Simulation summary

* NbW3S7Se (Cm), -2% uniaxial strain along [100]: PBE+D3(BJ) longest center-to-vertex distance in the W coordination polyhedron 2.535 angstrom, strain averaged over the two transverse directions 0.187 %
* ordered TiS1.5Se0.5, 2D slab, on the lattice of Mo2S3Se: WC (remark: doubtful) density of states within about 0.2 eV of the Fermi energy 0.287 states/eV per atom
* ScNbO4 (P-4m2, No. 115): DFT (PBE) unit cell dimension a 3.516 angstrom, unit-cell edge length c 5.266 angstrom, ρ 5.149 g/cm^3, mean nearest-neighbour distance 2.015 angstrom, minimum first-shell coordination distance d_min of Nb 1.974 angstrom, longest center-to-vertex distance in the Nb coordination polyhedron 1.974 angstrom
* SnGeSe2, sheet, +4% biaxial strain in its plane: HSE06 hybrid DFT (remark: doubtful) electron affinity 3.62 eV
* InB5N6 (Cm, No. 8): rev-vdW-DF2 (remark: doubtful) hole eff. mass (directional harmonic avg.) 1.201 mₑ
* TiTa2 (Fd-3m), on the lattice of HfTa2: r2SCAN meta-GGA density of states within about 0.2 eV of the Fermi energy 1.298 states/eV per atom, spin polarisation near the Fermi level -65.89 %, maximum atom-resolved spin moment 0.860 μ_B
* AgCu2Bi (F-43m, No. 216): DFT (PBEsol) lowest optical phonon frequency at Γ (imaginary shown as negative) 57.48 cm⁻¹
* ordered NbAs0.5P0.5 (P1, No. 1): PET-MAD-S 1.6 (machine-learned potential) ΔHf -0.95 eV per atom
* Sr2PtSO6 (C2/m, No. 12): DFT (PBEsol) elastic Debye temperature θD 333.8 K
* stannite Ag2ZnSnS4: HSE06@PBE computed minimum direct band gap 1.214 eV
* Rb2AgInCl6 double perovskite (Fm-3m, No. 225), -1.5% biaxial strain in the (001) plane, other dimensions held: r2SCAN meta-GGA strain energy 3.600 meV per atom, average in-plane normal stress (+ tensile, − compressive) -1.257 GPa
* GeInSbS4 (R3m, No. 160): rev-vdW-DF2 ΔHf -0.44 eV per atom